First-principles data

At the r2SCAN+D3(BJ) level, Sn₇GeAs₈Se₈ [P2] shows a mean separation ⟨d⟩ between germanium and its 4 closest neighbors of 2.436 angstrom and a mean separation ⟨d⟩ between tin and its 4 closest neighbors of 2.597 angstrom.
According to DFT-LDA, YHBrI [P6₃mc] (at p = 2 GPa) has a lowest Γ-point phonon frequency excluding acoustic modes (imaginary reported as negative) of 30.10 cm^-1.
According to DFT (PBEsol), L21 MnCo₂Sn (+3% isotropic strain within the (001) plane) (remark: without LO-TO splitting) has a maximum zone-center phonon frequency (no LO-TO splitting) of 237 cm^-1.
At the rSCAN level, Zr₆CN₅ [P3̄1m] shows a density of states within about 0.4 eV of the Fermi energy of 0.256 states/eV per atom.
At the r2SCAN+rVV10 level, ZrPdSn [P6₃/mmc] shows a calculated band gap Eg of 0.0 eV.
At the r2SCAN+rVV10 level, Ag₃Co [I4/mmm] (remark: not the ground state) shows a density of states within about 0.2 eV of the Fermi energy of 0.317 states/eV per atom, an avg. Fermi velocity vF of 9.788 10⁵ m/s, a DOS spin polarization near EF of -15.53 % and a largest local magnetic moment (spin contribution) of 2.032 Bohr magnetons.
According to r2SCAN meta-GGA, Sr2HgO3 [R-3m] has a mean NN distance of 2.261 angstrom, a unit cell dimension a of 3.753 angstrom, a lattice constant c of 28.20 angstrom and an avg. NN distance at the Sr site (6 neighbors) of 2.559 angstrom.
According to r2SCAN meta-GGA, HfRhNiCu [Pmmm] (+0.8% isotropic strain within the (001) plane) (remark: without LO-TO splitting) has a maximum zone-center phonon frequency (no LO-TO splitting) of 239 cm^-1.
At the PET-OMat-S+D3(BJ) (machine-learned potential) level, K₄SnGeSe₂Te₂ [Pm] shows a bulk elastic modulus of 16 GPa.
According to MGGAC, Au₃CuAg₂ [C2/m] has a density of states within about 0.2 eV of the Fermi energy of 0.256 states/eV per atom.
At the PET-OMAD-S (machine-learned potential) level, Sr₄Pd₄SbAs₃ [Imm2] shows a formation energy from the elements of -0.9 eV/atom.
According to r2SCAN meta-GGA, NbRuIrCo [Pmmm] (+1.6% isotropic strain within the (001) plane) has a unit cell dimension a of 3.823 angstrom, a b lattice parameter of 3.854 angstrom, a lattice constant c of 3.798 angstrom, a ρ of 13.21 g/cm3, a mean NN distance of 2.695 angstrom and a minimum first-shell coordination distance d_min of Nb of 2.695 angstrom.
According to PBE0, BiPO₄ [Cmcm] (at p = 6 GPa) has a calculated direct gap Eg,dir of 6.398 eV.
At the DFT (PBEsol) level, Hf2Ti2CN3 [P-3m1] shows an electron-phonon resistivity at 300 K of 23 micro-ohm cm.
At the DFT-LDA level, NaAgMgSiTe₄ [I4̄] shows an electron effective mass m* of 0.15 m_0.
According to optPBE-vdW, Y₂PtAg [Fm3̄m] has a mean atomic volume of 23 Å³ per atom.
According to HSE06 hybrid DFT, InGa₂P₃ [Pmm2] (lattice parameters set to InGa₂As₃ values) has a calculated band gap Eg of 1.2 eV.
According to r2SCAN meta-GGA, Hf2SnGeO8 [Cmm2] has a mean atomic volume of 12 Å³ per atom.
At the DFT (PBEsol) level, Mg₆TiO₈ [Fm3̄m] (+1.5% uniaxial deformation along [001], cell otherwise fixed) shows a lowest Γ-point phonon frequency excluding acoustic modes (imaginary reported as negative) of 181.6 cm^-1.
At the DFT (PBEsol) level, SrCaMgBiSb [Cmc2₁] shows a ΘD (elastic) of 226.0 K.
At the DFT (PBEsol) level, CaZn₇O₈ [P3m1] shows an elastic tensor component C13 of 103.8 GPa, an elastic tensor component C33 of 181.4 GPa, an elastic tensor component C44 of 32.74 GPa, a νH of 0.380, a vL (polycrystal) of 5.826 km/s and an aggregate shear-wave velocity VS of 2.565 km/s.
According to vdW-DF3-opt2, Ba₂Zn₄Al₂SiGe [Amm2] (-2.25% uniaxial deformation along [001]) has a mean atomic volume of 21 Å³ per atom.
At the PET-MAD-S 1.6+D3(BJ) (machine-learned potential) level, Li2AlF5 [P4/mmm] shows a lowest Γ-point phonon frequency excluding acoustic modes (imaginary reported as negative) of -266.4 cm^-1.
According to DFT (PBEsol), PbSi3Ge4 [R3m] has a density of states within about 0.2 eV of the Fermi energy of 0.159 states/eV per atom, an arithmetic mean of the Voigt and Reuss shear moduli of 32.31 GPa, a VRH Young's modulus of 82.92 GPa, an elastic tensor component C11 of 110.3 GPa, an elastic tensor component C12 of 42.52 GPa and an elastic tensor component C13 of 37.58 GPa.